Calculated properties

At the r²SCAN level, an O interstitial adjacent to a vacant Si site in β-Si3N4 (charge +3, C1 symmetry, local vibrational mode: the only one, mostly of atoms other than the defect's O) shows a harmonic wavenumber of 1196 cm-1 and a harmonic wavenumber (¹⁵N in place of ¹⁴N at an N 1.39 Å from the defect's O) of 1174 cm-1.

At the PBE0-D3(BJ) level, the gas-phase reaction As(iPr)Cl2 → AsCl2 + iPr shows a bond dissociation enthalpy at 298 K of 236.3 kJ/mol and a reaction entropy at 298 K and 1 bar of 191 J/(mol K).

According to ωB97M-V//ωB97X-D3(BJ), the gas-phase silylation Rh(EtCp)(CO)2 + SiH4 → Rh(SiH3)(CO)2 + EtCpH (EtCpH: 1-ethylcyclopentadiene) (remark: not checked against measurements) has a reaction enthalpy at 298 K of 126.8 kJ/mol, a Gibbs energy of reaction at 100 °C and 1 bar of 107.3 kJ/mol, a Gibbs energy of reaction at 200 °C and 1 bar of 102.0 kJ/mol, a Gibbs energy of reaction at 300 °C and 1 bar of 96.8 kJ/mol and a Gibbs energy of reaction at 400 °C and 1 bar of 91.6 kJ/mol.

According to rev-vdW-DF2, CH2CHCC adspecies on the Si-terminated (011) surface of PtSi (cell axes b < a < c) (remark: this method missed its lab check; the surface itself rearranges) has a formation energy (against CH4(g) and H2(g)) of 5.38 eV.

At the r²SCAN level, interstitial O in amorphous In-Ga oxide (In:Ga = 1:2) (charge -1, with O bonded to Ga at 1.93 Å, Ga at 1.97 Å) (remark: a learned potential made the glass; a lower form of another sort isn't counted) shows a Bader charge of that O of -0.89 e.

According to PBEsol (partly with r2SCAN force constants) + T-matrix and Boltzmann transport, Pb incorporated on the Al sublattice in wurtzite AlN (defects of charge +1 at 1×10²⁰ cm⁻³, no scattering by free electrons or holes, mean over crystal directions) (remark: the same calculation in r2SCAN missed its lab check on dopants that give free carriers; the defect's scattering is probably a little low; from a small supercell, whose images affect the defect strongly) has a lattice thermal conductivity at 300 K (with only the defect's force-constant change) of 216 W/(m K).

According to rev-vdW-DF2, CH4* on Cu(111) has a C-H bond length within the adsorbate of 1.10 Å.

According to CCSD(T)//ωB97X-D3(BJ), F⁻ formation from gaseous SiHF2Cl by electron-induced ion-pair dissociation, leaving SiHFCl⁺ (remark: not checked against measurements) has a thermochemical threshold energy at 0 K of 11.55 eV.

According to LAK on r2SCAN geometries, a Ga atom (bonded to 6 O; to 5 O without the defect; 3.87 Å from the defect) at an O vacancy holding two H (charge +2; as one H on metal and a hydroxyl; the missing O was bonded to 3 Ga; nearest metals Ga at 1.8 Å, Ga at 1.9 Å, Ga at 2.2 Å, Ga at 2.8 Å and Ga at 2.9 Å) in Ga2O3 in the amorphous state (remark: such values missed their lab check; a learned potential made the glass) has a quadrupole coupling C_Q of ⁷¹Ga of 23.4 MHz.

At the r2SCAN+rVV10 level, Hf(NMe2)4 adsorbed on aminated monoclinic HfO2(001), with 3.8 bridging NH2 and 3.8 bridging OH per nm² (associative (non-dissociative) adsorption at 0.95 nm⁻²) (remark: the surface is metastable, as it has a lower form; at best metastable, as a reacted form is lower in r2SCAN+rVV10) shows a shortest bond from adsorbate Hf to surface N of 2.77 Å, a shortest bond from adsorbate N to surface Hf of 2.39 Å, a shortest bond from adsorbate Hf to surface O of 2.12 Å, a largest change in Hf-N bond length on adsorption of 0.363 Å, a largest change in C-N bond length on adsorption of 0.027 Å and a largest change in C-H bond length on adsorption of 0.013 Å.

According to LAK on r2SCAN geometries, an O atom (bonded to 2 In and 2 Zn; 1.88 Å from the defect) at an O vacancy (charge +2; the missing O was bonded to 3 In and 1 Zn; nearest metals Zn at 1.9 Å, In at 2.1 Å, In at 2.4 Å, In at 2.9 Å and In at 3.3 Å) in amorphous indium-zinc oxide (2:1 In:Zn) (remark: such values missed their lab check; a learned potential made the glass; includes a lasting rearrangement of the glass) has a quadrupole coupling C_Q of ¹⁷O of 3.35 MHz.

According to PBEsol on r2SCAN+rVV10 geometries, a slab model of the tetragonal Hf0.5Zr0.5O2 (101) surface (P42/nmc, free-standing, 5 cation layers) (indices based on a 3.6 × 3.6 × 5.2 Å unit cell, layered Hf/Zr ordering, 6 adsorbed H2O per face, 45 Å² surface cell) (remark: not checked against measurements; some molecules are loosely bound and turn easily; sensitive to the arrangement of H) has a magnitude of the difference between its faces' vacuum levels of 0.06 eV.

At the GGA-PBEsol level, adsorbed C* on the (0001) facet of Ru [P63/mmc] ((01-19) vicinal, no reconstruction, step B (close-packed, triangular microfacet), alternating A/B steps, average terrace width 10.5 Å, C* in a mid-terrace hcp hollow, CN = 3 (terrace Ru), 1 C/8.1 Å of step) (remark: converged only to about 0.04 eV) shows a change in the work function from the clean surface's of 0.06 eV.

According to rev-vdW-DF2, the surface reaction AlH(CH3)_ads → Al(CH3)_ads + H_ads on IrAl(110), Al/Ir termination (remark: this method puts whole depositions too far uphill; a bond is so stretched that an adsorbate may be little more than its pieces) has a reaction energy (each species adsorbed separately) of -0.08 eV.

At the DD-PBE0 on HSE06 geometries level, an Y interstitial in diamond cubic Si [Fd-3m] (charge state +2, total spin 1/2, approximate point group C3v) shows a net spin on all the Si atoms of 0.83 electrons and a net spin on all the Y atoms of 0.17 electrons.

According to rev-vdW-DF2 on r2SCAN+rVV10 geometries, one NO molecule in amorphous SiN:H containing 20 at.% hydrogen (modeled as Si44N62H26) (lowest-energy interstitial site of one cell, centre 1.69 Å from the nearest pristine host atom, shortest nonbonded contact N···N 2.11 Å) (remark: not checked against measurements; the glass is a bond-switching model; the search can miss sites where the gas takes an electron or reacts) has a solution energy (from the free gas, negative if bound) of 0.13 eV.

According to transition-state theory with Eckart tunneling on r2SCAN-D4//ωB97X-D3(BJ), the ligand-exchange channel of the gas-phase MoF6 + SiH3N(CH3)2 reaction leading to Mo(N(CH3)2)F5 + SiH3F (remark: not checked against measurements; overstated, as the saddle lies below the reactants) has a log10 of the rate constant in cm³ molecule⁻¹ s⁻¹ (100 °C, high-pressure limit) of -16.4, a log10 of the rate constant in cm³ molecule⁻¹ s⁻¹ (200 °C, high-pressure limit) of -16.3, a log10 of the rate constant in cm³ molecule⁻¹ s⁻¹ (300 °C, high-pressure limit) of -16.2 and a log10 of the rate constant in cm³ molecule⁻¹ s⁻¹ (400 °C, high-pressure limit) of -16.2.

At the CCSD(T)//ωB97X-D3(BJ) level, the gas-phase dissociative ionization e⁻ + AlH2Br → AlHBr⁺ + H + 2 e⁻ (remark: not checked against measurements) shows a thermochemical threshold energy at 0 K of 10.85 eV.

At the HSE06 on r2SCAN geometries level, an O atom (bonded to 1 In and 3 Ga; 3.97 Å from the defect) at interstitial H (charge +1; as a hydroxyl; nearest metals Ga at 2.4 Å, In at 2.6 Å, Zn at 2.7 Å, Zn at 2.7 Å and Ga at 2.9 Å) in melt-quenched amorphous InGaZnO4 (quench rate 3 K/ps) (remark: such values missed their lab check; a learned potential made the glass) shows a quadrupole coupling C_Q of ¹⁷O of -3.26 MHz.

According to HSE06 on r2SCAN geometries, a Zn atom (bonded to 4 O at 1.96 to 2.00 Å) (the 3rd highest in coupling of 3 such) in amorphous In-Zn oxide (In:Zn = 1:2) (defect-free, quenched sample 1) (remark: such values missed their lab check; a learned potential made the glass) has a quadrupole coupling C_Q of ⁶⁷Zn of 7.7 MHz.

According to HSE06 on r2SCAN+rVV10 geometries, wurtzite AlN with Si replacing Al at the 180° domain wall on (21-30) (IDB* model, kink interval 2½ cells, step mechanism: kink motion, charge: +1, wall area per defect: 82 Å²) (remark: not checked against measurements) has a barrier for the same area of wall without the defect of 1.011 eV.

According to rev-vdW-DF2, substitutional Ta on the W site next to S vacancy in freestanding 2H-WS2 monolayer (remark: a lower bound, as the guest's own compounds aren't counted; not checked against measurements) has a formation energy when neutral (W-rich, with Ta from bcc Ta) of 1.25 eV and a formation energy when neutral (S-rich, with Ta from bcc Ta) of 0.00 eV.

At the r2SCAN on HSE06 geometries level, C incorporated on the O sublattice in α-quartz SiO2 (charge 0, spin 1, about C1 symmetry, nucleus: O with 2 Si at 1.61 to 1.62 Å, 2.73 Å from the atom with the most spin) shows a quadrupole coupling eQVzz/h of ¹⁷O of -4.84 MHz and a net spin on the atom (in its Voronoi cell) of 0.036 electrons.

At the r2SCAN + T-matrix and Boltzmann transport level, Li incorporated on the Si sublattice in 4H-SiC (4H structure, k site of the Si sublattice, defect charge -3, 1e20 defects per cm³, phonon-carrier scattering excluded, isotropic average) (remark: this method missed its lab check on dopants that give free carriers; the defect's scattering is probably a little low) shows a lattice thermal conductivity at 300 K (with only the defect's force-constant change) of 241 W/(m K).

According to r2SCAN+rVV10, Ti_2 cluster supported on a MoS2 monolayer (lowest-energy non-flat-lying structure) has a shortest Ti-Ti distance within the cluster of 2.68 Å, a shortest distance to a surface S atom of 2.23 Å, a net Bader charge on the cluster of 1.23 e, a net Hirshfeld spin moment on the cluster of 2.4 μB and an adhesion energy against the free cluster frozen in this shape (positive if bound) of 2.47 eV.

At the ωB97M-V//ωB97X-D3(BJ) level, Sn(SiH3)3 → Sn(SiH3)2 + SiH3 (gas phase) (remark: not checked against measurements) shows a bond dissociation energy at 0 K of 1.99 eV.

According to r²SCAN, a near-interface Ga vacancy with added H in an amorphous Al2O3/amorphous InGaZnO4 stack (2.2 angstroms inside the InGaZnO4 (amorphous) from interface 1) (remark: one site in one model; the passivant doesn't stay bonded at the defect; its depth differs with its charge; this method missed its lab check) has a O-H bond length (charge state +2) of 0.966 Å, a harmonic O-H stretch wavenumber (charge state +2) of 3757 cm-1, an anharmonic O-H stretch wavenumber (charge state +2) of 3589 cm-1, a harmonic O-D stretch wavenumber (charge state +2) of 2735 cm-1 and an anharmonic O-D stretch wavenumber (charge state +2) of 2645 cm-1.

At the dielectric-dependent range-separated hybrid r2SCAN level, As_S in free-standing monolayer GaS shows a most stable charge with Fermi level in mid gap of -1 e, a highest stable charge of 1 e and a lowest stable charge of -1 e.

According to r²SCAN, interstitial Si in YSi [Cmcm] (in an open site, not as a dumbbell, lowest such form found) has a relaxation volume (96-site supercell) of 20.1 Å³ and a Bader charge of the interstitial Si atom of -1.13 e.

According to r²SCAN, nickel replacing gold at the intrinsic stacking fault on the (111) plane in Au [Fm-3m] (remark: this method missed its lab check) has a change in the fault energy per 1% of sites (estimated for a dilute random solution) of 2.7 mJ/m².

According to HSE, zinc- and molybdenum-codoped wurtzite AlN, with 25% and 8.33% of cation sites occupied, respectively (relaxed lattice parameters and positions (zero stress), one Al32Zn12Mo4N48 SQS, no configurational averaging) (remark: this method missed its lab check) has a computed band gap (counting any defect levels) of 0.97 eV.

According to r2SCAN (VASP), Pd_Sc at the (111) CTB in ScAl3 [Pm-3m] (mirror-related twin domains, vs. its bulk position) (remark: not checked against measurements; the reference site may not be converged; a lower structure may be missing) has a site energy (0.0 Å from the fault's middle, beside 12 Al) of -0.087 eV, a site energy (2.3 Å from the fault's middle, beside 12 Al) of -0.210 eV and a site energy (4.7 Å from the fault's middle, beside 12 Al) of 0.054 eV.